VTaCSi (P-3m1), N dopant on a C site (next to 6 V), sublattice concentration 1/8 by DFT-HSE06 => density of states within about 0.4 eV of the Fermi level 0.327 states/eV per atom